Formula & System & Theory & Work function φ [eV] \\
\hline
Ta$_{2}$NbRu$_{2}$Cu & slab cut parallel to the (110) plane, about 8 Å thick, with Co for the outermost Ru & GGA-PBEsol & 4.19 \\
CsCl-type ScIr(110) & 11.3 Å film & GGA-PBEsol & 4.26 \\